Relaxed structures from a DFT study of a regular O atom near the interface of amorphous SiO2 on rutile SnO2(101)

They can include metastable forms and reference structures, such as a clean host or a free molecule. Learned potentials proposed many of the starting structures, and made any amorphous part.

A reaction's end (HO180Si40Sn50, charge +1), relaxed in r2SCAN:
271
Lattice="12.4198 0 0 1.6496 10.9909 0 0 0 26.076" pbc="T T T"
O 2.34 5.258 0.024
O 5.021 1.395 0.228
O 7.297 2.322 0.234
O 8.552 7.933 0.315
O 6.004 6.496 0.42
O 2.202 0.208 0.558
Sn 0.32 1.336 0.736
O 10.802 8.805 0.706
O 13.894 10.33 0.812
Sn 1.182 6.447 1.059
Sn 6.75 0.499 1.243
Sn 10.158 6.9 1.234
Sn 6.65 8.203 1.167
Sn 3.251 9.402 1.244
Sn 3.266 1.75 1.3
Sn 8.517 3.724 1.286
Sn 5.074 5.042 1.271
Sn 11.976 10.384 1.312
O 10.909 1.279 1.848
O 11.884 6.348 2.047
O 3.849 3.525 2.059
O 6.681 4.14 2.114
O 8.988 5.53 2.09
O 2.039 7.905 2.056
O 4.853 8.584 2.117
O 7.304 10 2.087
O 10.146 10.889 2.147
O 1.335 2.023 2.304
O 1.594 5.21 2.92
O 6.214 1.4 3.015
O 8.684 2.75 3.01
O 11.404 3.68 3.037
O 4.398 5.854 3.025
O 9.702 7.929 3.041
O 3.503 0.764 3.093
O 6.924 7.335 3.08
O 12.206 9.464 3.099
O 2.737 10.151 3.184
Sn 10.518 2.099 3.785
Sn 3.229 4.356 3.846
Sn 12.189 5.302 3.841
Sn 6.843 3.168 3.911
Sn 8.583 6.484 3.939
Sn 5.068 7.612 3.909
Sn 1.523 8.69 3.922
Sn 10.329 9.745 3.896
Sn 6.791 10.854 3.911
Sn 1.637 0.971 3.99
O 9.343 0.562 4.691
O 12.132 1.206 4.722
O 4.965 3.479 4.709
O 7.461 4.959 4.745
O 10.307 5.707 4.736
O 12.782 7.155 4.691
O 3.192 7.829 4.735
O 8.479 10.026 4.74
O 2.191 2.815 4.762
O 5.639 9.388 4.778
O 4.642 0.726 5.738
O 7.084 2.247 5.72
O 9.929 2.907 5.661
O 12.422 4.471 5.726
O 2.811 5.152 5.714
O 5.286 6.663 5.732
O 10.578 8.831 5.731
O 1.83 0.089 5.815
O 8.093 7.315 5.763
O 13.43 9.491 5.756
Sn 8.81 1.404 6.488
Sn 5.198 2.544 6.54
Sn 10.533 4.688 6.489
Sn 12.271 7.963 6.512
Sn 12.348 0.315 6.566
Sn 1.678 3.652 6.566
Sn 6.948 5.805 6.566
Sn 3.415 6.932 6.559
Sn 8.714 9.092 6.577
Sn 5.164 10.22 6.614
O 8.661 4.971 7.347
O 10.477 0.565 7.381
O 0.543 2.116 7.393
O 3.355 2.82 7.433
O 5.81 4.322 7.42
O 11.15 6.473 7.395
O 1.54 7.182 7.398
O 4 8.714 7.425
O 6.859 9.384 7.434
O 9.325 10.89 7.367
O 5.449 1.573 8.348
O 10.764 3.74 8.313
O 2.98 0.066 8.421
O 8.297 2.218 8.353
O 1.161 4.486 8.383
O 3.64 6.004 8.387
O 6.487 6.669 8.391
O 8.973 8.181 8.424
O 11.796 8.817 8.378
O 1.821 10.403 8.424
Sn 8.905 4.011 9.115
Sn 7.128 0.719 9.169
Sn 3.609 1.875 9.241
Sn 12.467 2.949 9.19
Sn 5.313 5.212 9.243
Sn 1.787 6.284 9.224
Sn 10.674 7.322 9.186
Sn 12.35 10.617 9.188
Sn 7.081 8.442 9.255
Sn 3.501 9.544 9.267
O 11.302 1.41 10.045
O 7.072 4.423 10.019
O 9.572 5.78 9.994
O 1.736 2.172 10.123
O 2.331 8.074 10.129
O 5.201 8.706 10.074
O 7.746 10.2 10.098
O 10.495 10.901 10.067
O 4.331 3.627 10.163
O 12.357 6.57 10.161
O 3.784 0.802 10.946
O 6.521 1.635 10.915
O 11.822 3.83 10.908
O 2.067 5.202 10.934
O 9.082 3.157 10.987
O 4.809 6.082 11.039
O 12.557 9.687 11.046
O 7.356 7.45 11.053
O 10.119 8.119 11.094
O 2.938 10.391 11.129
Sn 7.149 3.335 11.707
Sn 9.014 6.561 11.738
Sn 10.707 2.281 11.766
Sn 5.428 0.047 11.902
Sn 1.98 1.134 11.899
Sn 3.725 4.53 11.943
Sn 12.673 5.453 11.857
Sn 10.706 9.907 11.86
Sn 5.438 7.874 11.971
Sn 1.769 8.947 11.979
O 12.565 1.761 12.661
O 10.728 5.753 12.744
O 6.25 9.487 12.702
O 9.049 10.839 12.692
O 9.66 0.833 12.819
O 3.193 2.788 12.82
O 5.693 4.216 12.842
O 7.942 5.266 12.806
O 3.499 8.091 12.791
O 1.242 7.04 12.887
O 0.99 4.213 13.221
O 7.912 2.613 13.401
O 5.276 1.276 13.477
O 10.934 3.404 13.55
Si 8.156 1.024 13.577
O 3.4 5.519 13.617
O 5.926 6.861 13.613
O 2.645 0.582 13.689
Si 6.507 5.408 13.687
Si 2.726 6.947 13.727
O 10.991 9.185 13.658
Si 12.545 3.003 13.791
O 13.59 9.614 13.78
Si 3.8 1.694 13.968
H 8.86 3.497 14.332
Si 10.586 5.089 14.31
Si 12.252 9.386 14.663
O 9.226 4.209 14.96
O 10.068 6.505 14.995
O 7.902 0.789 15.125
O 0.428 2.336 15.189
O 11.958 4.865 15.189
O 6.779 4.975 15.218
O 2.697 7.454 15.248
O 3.873 2.184 15.506
O 12.137 8.067 15.643
O 12.048 10.589 15.737
Si 8.008 4.492 16.14
Si 10.863 7.26 16.205
Si 7.511 1.407 16.58
Si 12.412 2.225 16.741
O 7.813 3.009 16.682
Si 12.506 5.12 16.732
O 1.511 5.802 16.84
Si 2.702 6.882 16.762
O 5.947 1.194 16.916
O 10.884 1.773 16.97
Si 4.585 2.099 16.966
O 4.015 5.992 17.06
O 9.736 7.987 17.097
Si 10.142 0.333 17.151
O 8.519 5.564 17.185
O 1.017 1.155 17.308
O 11.415 6.156 17.287
O 5.076 3.595 17.352
O 12.552 3.683 17.438
O 8.579 0.633 17.51
O 2.57 8.117 17.815
Si 8.832 6.969 17.994
O 3.534 1.507 18.052
Si 4.69 4.965 18.103
O 7.487 7.785 18.243
O 12.406 10.518 18.406
Si 2.058 1.005 18.522
O 5.02 8.234 18.529
O 5.964 5.738 18.748
O 3.696 10.424 18.844
Si 3.579 8.826 18.898
Si 6.199 7.319 19.08
O 3.742 4.54 19.332
O 9.478 6.571 19.398
O 1.482 1.918 19.74
Si 12.446 10.547 20.023
O 3.209 8.446 20.415
O 12.501 9.032 20.541
O 9.498 0.334 20.604
O 12.105 0.341 20.554
O 6.391 7.545 20.66
Si 0.378 1.744 20.934
Si 3.848 4.558 20.941
Si 9.761 6.32 20.961
O 11.679 2.91 21.201
O 9.803 4.743 21.235
O 1.367 6.872 21.337
O 11.191 6.91 21.348
O 2.505 3.823 21.428
O 3.899 6.089 21.424
O 7.95 9.556 21.407
O 5.767 1.224 21.628
O 5.118 3.76 21.598
Si 2.902 7.345 21.556
Si 12.486 7.797 21.572
Si 7.407 8.061 21.803
O 8.632 7.018 21.874
Si 9.308 0.848 22.133
Si 10.454 3.553 22.087
O 9.269 2.454 22.235
O 1.214 1.721 22.332
Si 8.065 10.889 22.323
Si 5.181 2.434 22.539
O 7.959 0.194 22.709
Si 2.274 2.88 22.71
O 10.645 0.401 22.932
O 3.046 7.95 23.024
O 3.679 2.191 23.126
O 12.517 8.34 23.094
O 6.663 8.15 23.238
O 10.87 4.102 23.576
O 4.665 9.86 23.693
O 7.184 10.646 23.653
O 1.736 3.929 23.814
O 6.125 2.476 23.877
O 2.107 10.267 23.869
Si 3.265 9.146 24.077
Si 6.173 9.458 24.101
Si 11.538 0.07 24.22
O 10.298 8.45 24.386
Si 11.948 8.426 24.586
O 11.808 1.411 25.078
O 12.186 10.037 25.085
Si 10.82 4.434 25.169
Si 1.517 4.04 25.387
Si 5.866 2.592 25.463
O 10.332 5.91 25.582
O 12.731 7.426 25.574
O 3.255 8.501 25.559
O 5.105 3.967 25.692
Si 9.539 9.045 25.682
O 6.252 9.306 25.68
O 9.052 10.549 25.689
O 12.363 4.271 25.761
O 1.93 2.605 26.007
O 9.825 3.407 25.964

A reaction's end (HO180Si40Sn50, charge +1), relaxed in r2SCAN:
271
Lattice="12.4198 0 0 1.6496 10.9909 0 0 0 26.076" pbc="T T T"
O 2.336 5.258 0.021
O 5.02 1.395 0.231
O 7.299 2.319 0.235
O 8.553 7.933 0.312
O 6.005 6.498 0.419
O 2.202 0.206 0.556
Sn 0.321 1.334 0.737
O 10.807 8.804 0.702
O 13.895 10.328 0.808
Sn 1.185 6.444 1.068
Sn 6.752 0.496 1.246
Sn 10.159 6.901 1.238
Sn 6.652 8.202 1.173
Sn 3.252 9.401 1.246
Sn 3.265 1.749 1.304
Sn 8.52 3.721 1.289
Sn 5.078 5.043 1.275
Sn 11.978 10.383 1.318
O 10.911 1.28 1.845
O 11.883 6.347 2.049
O 3.848 3.527 2.057
O 6.683 4.137 2.113
O 8.987 5.529 2.088
O 2.04 7.907 2.058
O 4.853 8.582 2.119
O 7.307 9.998 2.089
O 10.147 10.885 2.146
O 1.336 2.021 2.304
O 1.594 5.21 2.918
O 6.214 1.399 3.014
O 8.686 2.747 3.01
O 11.405 3.679 3.035
O 4.397 5.855 3.025
O 9.701 7.929 3.039
O 3.503 0.762 3.093
O 6.923 7.332 3.08
O 12.206 9.462 3.101
O 2.736 10.153 3.182
Sn 10.52 2.1 3.789
Sn 3.23 4.356 3.848
Sn 12.189 5.302 3.843
Sn 6.844 3.166 3.913
Sn 8.584 6.482 3.941
Sn 5.067 7.612 3.913
Sn 1.524 8.69 3.927
Sn 10.33 9.745 3.901
Sn 6.792 10.853 3.914
Sn 1.637 0.971 3.994
O 9.343 0.562 4.691
O 12.133 1.204 4.723
O 4.964 3.476 4.705
O 7.46 4.959 4.742
O 10.307 5.706 4.735
O 12.782 7.155 4.692
O 3.191 7.828 4.736
O 8.478 10.023 4.739
O 2.189 2.815 4.762
O 5.639 9.387 4.779
O 4.64 0.725 5.736
O 7.082 2.244 5.718
O 9.928 2.908 5.659
O 12.422 4.468 5.725
O 2.809 5.152 5.713
O 5.283 6.66 5.731
O 10.577 8.827 5.73
O 1.83 0.087 5.816
O 8.091 7.314 5.761
O 13.43 9.492 5.757
Sn 8.811 1.405 6.49
Sn 5.195 2.543 6.54
Sn 10.534 4.689 6.491
Sn 12.272 7.964 6.517
Sn 12.35 0.314 6.571
Sn 1.677 3.652 6.57
Sn 6.947 5.804 6.565
Sn 3.413 6.931 6.562
Sn 8.714 9.089 6.579
Sn 5.166 10.219 6.62
O 8.66 4.969 7.342
O 10.477 0.564 7.382
O 0.542 2.115 7.394
O 3.352 2.818 7.434
O 5.803 4.322 7.414
O 11.152 6.473 7.395
O 1.538 7.18 7.401
O 3.997 8.713 7.425
O 6.86 9.379 7.436
O 9.323 10.887 7.362
O 5.444 1.567 8.34
O 8.29 2.218 8.348
O 10.763 3.736 8.307
O 2.98 0.064 8.424
O 1.158 4.485 8.385
O 3.633 6.002 8.386
O 6.484 6.667 8.387
O 8.976 8.177 8.421
O 11.798 8.819 8.38
O 1.822 10.404 8.429
Sn 8.906 4.012 9.112
Sn 7.123 0.713 9.165
Sn 3.611 1.874 9.245
Sn 12.464 2.946 9.194
Sn 5.306 5.213 9.238
Sn 1.781 6.282 9.232
Sn 10.677 7.322 9.19
Sn 12.35 10.621 9.194
Sn 7.087 8.432 9.26
Sn 3.503 9.539 9.27
O 11.296 1.414 10.05
O 7.064 4.423 10.001
O 9.571 5.782 9.989
O 1.737 2.17 10.122
O 2.328 8.074 10.131
O 5.204 8.699 10.072
O 7.745 10.191 10.097
O 10.49 10.896 10.063
O 4.329 3.629 10.165
O 12.355 6.571 10.169
O 6.492 1.625 10.894
O 11.818 3.833 10.902
O 2.062 5.21 10.942
O 3.779 0.798 10.952
O 9.071 3.152 10.969
O 4.801 6.088 11.031
O 7.37 7.446 11.06
O 10.128 8.119 11.097
O 12.558 9.693 11.054
O 2.943 10.383 11.133
Sn 7.13 3.333 11.681
Sn 10.693 2.301 11.772
Sn 9.039 6.553 11.75
Sn 5.428 0.041 11.901
Sn 1.975 1.129 11.897
Sn 3.724 4.54 11.947
Sn 12.66 5.45 11.874
Sn 10.701 9.912 11.86
Sn 5.445 7.868 11.969
Sn 1.768 8.945 11.983
O 12.565 1.741 12.65
O 6.226 9.494 12.701
O 9.039 10.822 12.701
O 9.64 0.85 12.804
O 3.219 2.786 12.816
O 5.689 4.24 12.834
O 7.97 5.252 12.796
O 10.724 5.725 12.755
O 3.5 8.088 12.797
O 1.24 7.042 12.899
O 1.025 4.183 13.188
O 7.777 2.59 13.355
Si 8.134 1.06 13.534
O 5.255 1.227 13.515
O 10.961 3.393 13.54
O 3.396 5.518 13.629
O 5.947 6.858 13.608
O 2.611 0.605 13.714
Si 6.545 5.408 13.665
Si 2.725 6.946 13.73
O 10.993 9.199 13.661
Si 12.56 2.992 13.767
O 13.595 9.616 13.791
Si 3.789 1.695 13.965
Si 10.557 5.039 14.349
Si 12.251 9.392 14.662
O 10.045 6.532 14.955
O 7.929 0.832 15.11
O 12.016 4.934 15.14
O 0.443 2.348 15.178
O 9.411 4.158 15.169
O 6.871 5.013 15.2
O 2.71 7.446 15.258
O 3.875 2.217 15.513
O 12.126 8.082 15.65
O 12.039 10.601 15.741
Si 8.169 4.589 16.052
Si 10.837 7.266 16.17
Si 7.503 1.368 16.547
Si 12.425 2.252 16.724
Si 12.497 5.146 16.698
O 7.585 3.109 16.75
Si 2.704 6.877 16.767
O 5.943 1.185 16.912
O 1.498 5.83 16.886
O 10.908 1.781 16.987
Si 4.564 2.078 16.962
Si 10.164 0.35 17.148
H 6.64 3.365 17.109
O 4.007 5.944 17.061
O 9.722 8.002 17.084
O 1.036 1.184 17.299
O 8.47 5.587 17.252
O 11.378 6.154 17.253
O 5.196 3.568 17.381
O 12.551 3.709 17.413
O 8.598 0.72 17.509
O 2.601 8.114 17.819
Si 8.851 6.992 18.018
O 3.535 1.542 18.074
Si 4.709 4.97 18.122
O 7.512 7.813 18.314
O 12.379 10.519 18.412
Si 2.047 1.018 18.528
O 5.036 8.234 18.543
O 5.968 5.747 18.77
O 3.718 10.434 18.826
Si 3.595 8.836 18.901
Si 6.213 7.332 19.116
O 3.772 4.46 19.318
O 9.532 6.607 19.412
O 1.47 1.919 19.747
Si 12.427 10.546 20.031
O 3.216 8.478 20.421
O 12.099 0.331 20.549
O 12.46 9.031 20.55
O 9.488 0.35 20.61
O 6.375 7.542 20.7
Si 0.362 1.738 20.941
Si 3.846 4.542 20.935
Si 9.774 6.321 20.974
O 11.662 2.902 21.201
O 9.789 4.738 21.227
O 1.373 6.891 21.32
O 2.5 3.821 21.426
O 3.892 6.091 21.351
O 11.204 6.882 21.4
O 7.947 9.555 21.418
Si 2.908 7.354 21.541
O 5.769 1.226 21.631
O 5.116 3.762 21.609
Si 12.485 7.798 21.585
Si 7.412 8.06 21.826
O 8.636 7.018 21.877
Si 9.304 0.851 22.145
Si 10.442 3.555 22.091
O 9.258 2.456 22.25
O 1.204 1.721 22.333
Si 8.062 10.89 22.333
Si 5.178 2.43 22.548
O 7.957 0.192 22.718
Si 2.267 2.877 22.712
O 10.647 0.4 22.93
O 3.069 7.928 23.02
O 3.672 2.185 23.12
O 12.535 8.342 23.104
O 6.683 8.15 23.267
O 10.866 4.11 23.572
O 4.667 9.85 23.689
O 7.176 10.655 23.658
O 1.735 3.93 23.813
O 6.12 2.473 23.883
O 2.108 10.251 23.852
Si 3.267 9.133 24.074
Si 6.174 9.461 24.116
Si 11.545 0.062 24.217
O 10.303 8.45 24.384
Si 11.953 8.424 24.594
O 11.822 1.404 25.069
O 12.19 10.036 25.083
Si 10.818 4.436 25.17
Si 1.514 4.038 25.388
Si 5.867 2.591 25.471
O 10.334 5.912 25.583
O 12.736 7.422 25.579
O 3.255 8.497 25.558
O 5.11 3.97 25.693
Si 9.542 9.044 25.68
O 6.245 9.316 25.693
O 9.051 10.546 25.688
O 12.359 4.263 25.757
O 1.932 2.603 26.005
O 9.82 3.407 25.958

A reaction's end (HO180Si40Sn50, charge +1), relaxed in r2SCAN:
271
Lattice="12.4198 0 0 1.6496 10.9909 0 0 0 26.076" pbc="T T T"
O 2.349 5.247 0.042
O 5.025 1.385 0.229
O 7.302 2.31 0.243
O 8.555 7.925 0.315
O 6 6.488 0.418
O 2.201 0.194 0.556
Sn 0.321 1.322 0.731
O 10.809 8.795 0.704
O 13.892 10.316 0.807
Sn 1.178 6.429 1.07
Sn 6.751 0.483 1.244
Sn 10.156 6.894 1.245
Sn 6.649 8.194 1.165
Sn 3.247 9.385 1.237
Sn 3.265 1.736 1.301
Sn 8.521 3.711 1.291
Sn 5.072 5.034 1.277
Sn 11.976 10.372 1.318
O 10.909 1.268 1.845
O 3.847 3.511 2.062
O 6.681 4.128 2.116
O 8.985 5.519 2.093
O 11.88 6.339 2.057
O 2.037 7.893 2.055
O 4.849 8.57 2.113
O 7.303 9.986 2.088
O 10.144 10.874 2.15
O 1.333 2.009 2.301
O 1.588 5.195 2.925
O 6.209 1.385 3.014
O 8.681 2.735 3.012
O 11.398 3.668 3.04
O 4.39 5.84 3.027
O 9.696 7.917 3.045
O 3.498 0.749 3.093
O 6.918 7.32 3.078
O 12.202 9.451 3.103
O 2.732 10.137 3.181
Sn 10.515 2.086 3.79
Sn 3.222 4.339 3.849
Sn 12.182 5.29 3.848
Sn 6.836 3.151 3.912
Sn 8.575 6.468 3.942
Sn 5.062 7.598 3.909
Sn 1.52 8.677 3.925
Sn 10.325 9.734 3.902
Sn 6.786 10.838 3.911
Sn 1.63 0.955 3.99
O 9.338 0.549 4.695
O 12.126 1.19 4.724
O 4.958 3.462 4.709
O 7.453 4.942 4.745
O 10.3 5.694 4.74
O 12.776 7.143 4.695
O 3.186 7.813 4.736
O 8.47 10.007 4.739
O 2.182 2.798 4.765
O 5.633 9.371 4.777
O 4.632 0.707 5.736
O 7.075 2.23 5.72
O 9.922 2.896 5.662
O 12.415 4.456 5.731
O 2.804 5.134 5.718
O 5.277 6.645 5.732
O 10.567 8.812 5.732
O 1.822 0.071 5.815
O 8.081 7.295 5.764
O 13.422 9.478 5.758
Sn 8.804 1.394 6.493
Sn 5.186 2.524 6.541
Sn 10.525 4.676 6.496
Sn 12.261 7.952 6.517
Sn 12.341 0.299 6.572
Sn 1.669 3.634 6.573
Sn 6.936 5.782 6.567
Sn 3.407 6.913 6.56
Sn 8.702 9.069 6.576
Sn 5.156 10.201 6.616
O 8.649 4.953 7.349
O 10.469 0.554 7.387
O 0.532 2.099 7.398
O 3.344 2.799 7.438
O 5.795 4.301 7.422
O 11.142 6.461 7.402
O 1.531 7.166 7.396
O 3.991 8.693 7.426
O 6.848 9.358 7.437
O 9.317 10.867 7.356
O 5.434 1.542 8.338
O 10.751 3.721 8.312
O 2.971 0.042 8.422
O 8.278 2.2 8.354
O 1.146 4.468 8.387
O 3.626 5.987 8.392
O 6.473 6.641 8.395
O 8.96 8.159 8.423
O 11.788 8.808 8.382
O 1.812 10.389 8.431
Sn 8.895 3.996 9.118
Sn 7.114 0.678 9.156
Sn 3.602 1.847 9.246
Sn 12.451 2.928 9.199
Sn 5.293 5.19 9.246
Sn 1.766 6.27 9.222
Sn 10.663 7.316 9.195
Sn 12.341 10.611 9.2
Sn 7.069 8.406 9.26
Sn 3.494 9.52 9.269
O 7.052 4.402 10.021
O 9.554 5.772 9.995
O 11.283 1.403 10.066
O 1.729 2.153 10.121
O 2.318 8.055 10.129
O 5.191 8.675 10.082
O 7.735 10.155 10.095
O 10.479 10.879 10.065
O 4.316 3.606 10.17
O 12.343 6.562 10.166
O 3.767 0.763 10.949
O 6.472 1.581 10.878
O 11.807 3.824 10.902
O 2.049 5.199 10.932
O 9.061 3.141 10.979
O 4.796 6.058 11.054
O 7.345 7.409 11.07
O 10.108 8.117 11.104
O 12.547 9.676 11.054
O 2.932 10.364 11.127
Sn 7.116 3.265 11.668
Sn 10.684 2.295 11.795
Sn 9.024 6.547 11.754
Sn 1.96 1.109 11.895
Sn 3.683 4.513 11.944
Sn 12.65 5.44 11.864
Sn 10.698 9.908 11.875
Sn 7.068 10.989 11.898
Sn 5.428 7.84 11.983
Sn 1.759 8.929 11.98
O 12.563 1.74 12.659
O 10.716 5.739 12.732
O 6.239 9.445 12.719
O 9.03 10.802 12.708
O 9.62 0.847 12.813
O 3.195 2.758 12.807
O 5.67 4.197 12.821
O 7.957 5.258 12.849
O 3.497 8.063 12.791
O 1.233 7.028 12.896
O 1.023 4.187 13.184
O 7.749 2.567 13.363
O 5.248 1.211 13.478
O 10.963 3.409 13.542
Si 8.114 1.035 13.573
Si 6.51 5.369 13.61
O 3.394 5.503 13.634
O 2.612 0.565 13.698
O 5.921 6.814 13.661
Si 2.713 6.932 13.733
O 11.028 9.211 13.675
Si 12.553 2.999 13.771
O 13.627 9.619 13.784
Si 3.783 1.66 13.951
Si 10.571 5.13 14.339
Si 12.287 9.43 14.674
O 10.116 6.638 14.92
O 9.344 4.305 15.044
O 7.907 0.801 15.134
O 12.018 4.967 15.139
O 0.438 2.368 15.186
O 6.753 4.817 15.233
O 2.694 7.462 15.247
O 3.888 2.197 15.476
H 5.962 4.474 15.741
O 12.162 8.149 15.703
O 12.106 10.665 15.721
Si 8.229 4.448 16.147
Si 10.857 7.331 16.182
Si 7.558 1.428 16.587
Si 12.432 2.281 16.738
Si 12.496 5.19 16.702
O 7.871 3.025 16.753
Si 2.677 6.968 16.785
O 5.979 1.28 16.929
Si 4.612 2.168 16.925
O 1.476 5.912 16.92
O 10.919 1.809 17.022
O 5.106 3.74 17.15
O 3.983 6.065 17.11
O 9.723 8.039 17.09
Si 10.184 0.362 17.154
O 8.425 5.643 17.168
O 11.358 6.181 17.247
O 1.069 1.236 17.305
O 12.562 3.751 17.406
O 8.613 0.636 17.513
O 2.596 8.239 17.797
Si 8.832 7.014 17.988
O 3.576 1.653 18.055
Si 4.7 5.018 18.097
O 7.505 7.849 18.289
O 12.439 10.527 18.402
Si 2.105 1.103 18.521
O 5.037 8.286 18.543
O 5.961 5.792 18.748
O 3.787 10.518 18.835
Si 3.611 8.924 18.893
Si 6.21 7.371 19.102
O 3.838 4.415 19.307
O 9.485 6.561 19.374
O 1.508 1.992 19.742
Si 12.471 10.582 20.019
O 3.214 8.546 20.407
O 12.135 0.385 20.532
O 9.522 0.377 20.59
O 12.516 9.078 20.566
O 6.393 7.57 20.685
Si 0.398 1.788 20.928
Si 3.889 4.57 20.92
Si 9.781 6.337 20.938
O 11.693 2.946 21.203
O 9.804 4.766 21.25
O 3.922 6.139 21.264
O 1.398 6.91 21.288
O 11.225 6.915 21.291
O 2.538 3.878 21.439
O 7.949 9.592 21.4
Si 2.93 7.389 21.502
O 5.781 1.262 21.63
O 5.15 3.811 21.633
Si 12.506 7.811 21.554
O 8.669 7.065 21.85
Si 7.432 8.092 21.805
Si 9.325 0.864 22.127
Si 10.466 3.576 22.096
O 9.291 2.468 22.248
O 1.239 1.759 22.322
Si 8.072 10.921 22.321
Si 5.203 2.466 22.553
O 7.972 0.212 22.696
Si 2.295 2.918 22.71
O 10.658 0.391 22.918
O 3.099 7.93 22.994
O 3.697 2.225 23.127
O 12.531 8.298 23.094
O 6.71 8.169 23.251
O 10.886 4.117 23.584
O 4.682 9.857 23.688
O 7.19 10.675 23.651
O 1.745 3.951 23.821
O 2.117 10.242 23.837
O 6.146 2.485 23.889
Si 3.284 9.13 24.059
Si 6.194 9.474 24.105
Si 11.551 0.048 24.206
O 10.307 8.436 24.384
Si 11.958 8.405 24.584
O 11.825 1.389 25.065
O 12.2 10.015 25.069
Si 10.829 4.433 25.181
Si 1.526 4.034 25.396
Si 5.873 2.586 25.474
O 3.263 8.492 25.543
O 10.339 5.907 25.594
O 12.738 7.408 25.579
O 5.105 3.958 25.699
Si 9.547 9.033 25.679
O 6.266 9.315 25.683
O 9.06 10.537 25.688
O 12.371 4.262 25.773
O 1.937 2.592 26.001
O 9.831 3.402 25.967
